Simulation summary

| Crystal | Space group | System | Method | Remark | Result | observed |
|---|---|---|---|---|---|---|
| Cu3Ag3Sn2 | R3m | - | GGA-PBE | - | density of states within about 0.2 eV of the Fermi level 0.236 states/eV per atom | - |
| SnSi3O8 | P3m1 | using the GeSi3O8 cell parameters | r²SCAN+rVV10 | - | electron effective mass 0.76 electron masses | - |
| Li3TlTe3 | Pm-3m | ε_biax = -0.5% in the (111) plane | GGA-PBE | - | volume 31.1 Å³ per atom | - |
| Sr2HfTiO6 | Amm2 | - | vdW-DF-C09 | doubtful | hole mass (harmonic mean over directions) 1.415 m_e | - |
| cubic perovskite CsCdF3 | - | ε_biax = +1% in the (001) plane | GGA-PBEsol | - | volume 17.9 Å³ per atom | - |
| Pb2HfTiO6 | P4mm | - | GGA-PBEsol | - | hole mass (harmonic mean over directions) 0.509 m_e | - |
| Y2O3 | P-42_1c | ε_biax = +0.8% in the (110) plane | HSE06@PBE | - | computed band gap 4.92 eV | unstrained Y2O3 (Ia-3): band gap 5.5 eV |
| NaAgO | I4/mmm | -2% uniaxial deformation along [001] | PET-MAD-S 1.6 (machine-learned potential) | - | energy relative to the unstrained cell 1.808 meV/atom; uniaxial stress, positive in tension -1.750 GPa | - |
| ZnSiN2 | P3m1 | ε_biax = +3.6% in the (0001) plane | GGA-PBEsol | - | energy relative to the unstrained cell 31.43 meV/atom; mean in-plane stress, positive in tension 12.79 GPa | - |
| Tc2FeAs | I-4 | - | GGA-PBE | - | largest spin moment on one atom 2.050 μB | - |
| Ta2NbN3 | P-3m1 | - | GGA-PBE | - | density of states within about 0.4 eV of the Fermi level 0.270 states/eV per atom | - |
| RuCoNiGe6 | P3m1 | - | MACE-MPA-0 (machine-learned potential) | - | elastic constant C44 33.90 GPa | - |
| Pb2Sn4S3Se3 | P2/m | ε_biax = -1.6% in the (001) plane | GGA-PBEsol | - | computed band gap 0.00 eV | - |
| FeB2 | Pnma | ε_biax = -2% in the (010) plane | HSE | - | computed band gap 1.16 eV | - |
| Al2PAs | R3m | +1.5% biaxial strain in the (11-20) plane | GGA-PBEsol | - | energy relative to the unstrained cell 4.742 meV/atom; mean in-plane stress, positive in tension 2.359 GPa | - |
| Cs2AgAsCl6 | P4/mmm | on the lattice of Cs2AgSbCl6 | GGA-PBE | - | computed band gap 0.00 eV | - |